N dangling bond (backed by two Si) with Se in place of the N near the interface of SiO2 on Si3N4, z = 6.0 Å into amorphous Si3N4, with z = 0 at interface 2 by HISS (remark: one site in one model; shallow levels aren't counted) => most stable defect charge state with the Fermi energy at the amorphous Si3N4 valence-band edge 2 e, thermodynamically stable charge state for EF at the a-Si3N4 CBM 0.00 e